Computed values

Formula	Symmetry	System	Functional	Remark	Enthalpy of formation [eV per atom]
TaSn4S6Se4	P3m1	-	BEEF-vdW	doubtful: it includes the strain energy of another functional's geometry	-0.45
Hf4Mo	R-3m, #166	-	RPA@r2SCAN	-	0.05
NaLiTa2O6	R3, #146	R3 ordering, 50% unlike pairs	DFT-LDA	doubtful: it includes the strain energy of another functional's geometry	-2.84
Mg2ZnAl	P1, #1	-	DFT (PBEsol)	-	-0.03
YbAg2	Fd-3m	-	PET-OMat-S (machine-learned potential)	-	-0.21
SrZrF6	Fm-3m	-	LAK	doubtful: it includes the strain energy of another functional's geometry	-4.18
ScPd2Sb	Fm-3m, #225	-	MACE-MPA-0 (machine-learned potential)	-	-0.84
TiMo2S3Se3	Cm, #8	-	PET-MAD-S 1.6 (machine-learned potential)	doubtful: it includes the strain energy of another functional's geometry	-1.00